Crystal & System & Functional & Remark & Energy change on desorption of the etch product [eV] \\
\hline
α-AlF$_{3}$(01$\bar{1}$2) with one extra AlF$_{3}$ formula unit & reaction Al(NMe3)2* + 3 F* → AlF3(NMe3)2(g) at the added Al atom (originally bonded to 5 F), in-plane supercell area: 1.92 nm2 & HSE06-D3(BJ)//r2SCAN+rVV10 & not checked against measurements; a state may be metastable & 2.36 \\
fluorinated bixbyite Y2O3(111), with 3.1 F per nm² & reaction Y(acac)3* → Y vacancy + Y(acac)3(g) at a top Y atom (originally bonded to 3 O and 3 F), 1.94 nm² cell & RPBE//r2SCAN+rVV10 & not checked against measurements; a state may be metastable & 1.49 \\